Within DFT-HSE06, GaInPbO₄ in Imma (remark: doubtful: the cell and its end members may not have kept one structure) is found to have an energy of mixing from PbIn2O4 and PbGa2O4 in the Fd-3m structure of -20.84 meV/atom.